{"formula": "Hf5NbC6 (hafnium niobium carbide)", "sg": "P-3m1", "case": "neutral vacant carbon site (site 1 of 3), 48-atom supercell", "xc": "DFT (PBEsol)", "mean density of states in a window of roughly ±0.4 eV centred on E_F [states/eV per atom]": 0.232}
{"formula": "Mo-Ru-Co compound MoRu2Co", "sg": "P4/mmm", "xc": "PW91", "mean density of states in a window of roughly ±0.4 eV centred on E_F [states/eV per atom]": 0.908}
{"formula": "cubic Laves phase Al2Ca", "case": "aluminum-site lead, site fraction 1/32", "xc": "DFT-LDA", "mean density of states in a window of roughly ±0.4 eV centred on E_F [states/eV per atom]": 0.480}
{"formula": "CMo2N2Nb", "sg": "P3m1", "xc": "DFT (PBEsol)", "mean density of states in a window of roughly ±0.4 eV centred on E_F [states/eV per atom]": 0.307}